compound, theory, remark, adatom hop rate per path along the second-easiest diffusion direction at 25 °C [s⁻¹], adatom hop rate per path along the second-easiest diffusion direction at 100 °C [s⁻¹], adatom hop rate per path along the second-easiest diffusion direction at 250 °C [s⁻¹], adatom hop rate per path along the second-easiest diffusion direction at 400 °C [s⁻¹]
single Rh adatom on clean GaN(10-10), transition-state theory on PBEsol with r2SCAN+rVV10's prefactor, the same calculation in r2SCAN+rVV10 missed its lab check on barriers, 3.6e-08, 0.00034, 12, 3900
single W adatom on clean AlN(10-10), transition-state theory on PBEsol with r2SCAN+rVV10's prefactor, "the same calculation in r2SCAN+rVV10 missed its lab check on barriers; assumes that the spin changes freely along the path; the prefactor is assumed, and may be tenfold off", 7.5e-35, 1.8e-25, 8.7e-15, 7.3e-09
single ruthenium adatom on copper (110) subjected to 1.5% in-plane biaxial compression, transition-state theory on RPBE with r2SCAN+rVV10's prefactor, not checked against measurements, 3.5e-18, 4e-12, 3.2e-05, 0.22